r²SCAN+rVV10 gives the orthorhombic KAuO2 (011)/tetragonal La2O2Te (101) interface a work of separation of 0.80 J/m², a shortest distance across of 2.53 Å and an interface dipole of 0.81 eV.